gas-phase dissociative ionization e⁻ + Zr(MeCp)(OMe) → Zr(OMe)⁺ + MeCp + 2 e⁻
functional: ωB97M-V//ωB97X-D3(BJ)
remark: not checked against measurements
thermochemical onset at 0 K: 10.35 eV

gas-phase ion-pair formation e⁻ + In(NMe3) → In⁻ + NMe3⁺ + e⁻
functional: ωB97M-V//ωB97X-D3(BJ)
remark: not checked against measurements; an atom's spin-orbit lowering may be too small
thermochemical onset at 0 K: 7.82 eV

AuCl⁻ formation from gaseous AuCl(NH3) by electron-induced dipolar dissociation with loss of NH3⁺
functional: r2SCAN-D4//ωB97X-D3(BJ)
remark: not checked against measurements
thermochemical onset at 0 K: 9.74 eV

formation of the BOF⁺/F⁻ ion pair in electron collisions with free BOF2 molecules
functional: PBE0-D3(BJ)//ωB97X-D3(BJ)
remark: not checked against measurements
thermochemical onset at 0 K: 12.89 eV

gas-phase dissociative electron attachment e⁻ + InMeBr → InMe⁻ + Br
functional: ωB97M-V//ωB97X-D3(BJ)
remark: not checked against measurements
thermochemical onset at 0 K: 2.09 eV

dissociative electron capture by gaseous SnCl2(AsH3) to form the SnCl2⁻ anion and neutral AsH3
functional: CCSD(T)//ωB97X-D3(BJ)
remark: not checked against measurements
thermochemical onset at 0 K: -1.28 eV

formation of the BH2⁺/I⁻ ion pair in electron collisions with free BH2I molecules
functional: r2SCAN-D4//ωB97X-D3(BJ)
remark: not checked against measurements
thermochemical onset at 0 K: 9.18 eV

the gas-phase dissociative ionization e⁻ + WF2(NH2) → WF2⁺ + NH2 + 2 e⁻
functional: PBE0-D3(BJ)//ωB97X-D3(BJ)
remark: not checked against measurements; a ground state's spin is unsure
thermochemical onset at 0 K: 12.27 eV

the gas-phase dissociative ionization e⁻ + AsHF → AsH⁺ + F + 2 e⁻
functional: r2SCAN-D4//ωB97X-D3(BJ)
remark: not checked against measurements
thermochemical onset at 0 K: 14.03 eV

gas-phase dissociative electron attachment e⁻ + SiCpH2 → SiH2 + Cp⁻
functional: B2GP-PLYP-D3(BJ)//ωB97X-D3(BJ)
remark: not checked against measurements
thermochemical onset at 0 K: 0.29 eV

gas-phase dissociative electron attachment e⁻ + InHMe2 → InHMe + CH3⁻
functional: B2GP-PLYP-D3(BJ)//ωB97X-D3(BJ)
remark: not checked against measurements
thermochemical onset at 0 K: 2.71 eV

electron-induced dipolar dissociation of gaseous TaF2(OH) into TaF2⁺ and OH⁻
functional: ωB97M-V//ωB97X-D3(BJ)
remark: not checked against measurements
thermochemical onset at 0 K: 11.98 eV